Computed values

Task: estimate the DFT-r2SCAN result for La2Pt3Zn6 (space group P-62m).
Answer: DOS(E_F) (with SOC) 0.45 per eV per atom and E_coh (SOC) 3.59 eV atom⁻¹

Q: What does DFT-r2SCAN give for Ti2Nb5Mo4 (space group C2/m)?
A: The second-order elastic constant C46 is 20.5 GPa.

Task: estimate the DFT-r2SCAN result for NbRhZn (space group Imm2).
Answer: abs. cross section per particle volume (small sphere in water, 400–700 nm) 12 μm²/μm³ and abs. cross section per particle volume (small sphere in water, 700–1350 nm) 5.0 μm²/μm³

Q: What does DFT-r2SCAN give for NpMoC2 (space group Pnma)?
A: The DOS(E_F) (with SOC) is 0.50 per eV per atom.

Q: What does r2SCAN+U give for K2NaPuF6 (space group P21/c)?
A: The Pu magnetic moment is 4.37 μB.

Task: estimate the r2SCAN+rVV10 result for ordered Ba0.5Sr0.5As (space group P-62m).
Answer: n-type DOS effective mass 0.53 m_0, effective density of states at the conduction band edge at 300 K 9.7e+18 per cm³, CB1–CB2 separation 0.05 eV, effective mass of holes 0.79 m_0, hole DOS mass m_dh 1.2 m_0 and effective density of states for holes at T = 300 K 3.5e+19 per cm³

Task: estimate the DFT-r2SCAN result for Ba6IrPt (space group R-3).
Answer: formation energy per atom -0.37 eV atom⁻¹

Q: What does DFT-r2SCAN give for ZrTiCS (space group P63mc)?
A: The second-order elastic constant C11 is 318 GPa, the second-order elastic constant C12 is 96.7 GPa, the second-order elastic constant C13 is 105 GPa, the second-order elastic constant C33 is 349 GPa and the second-order elastic constant C44 is 148 GPa.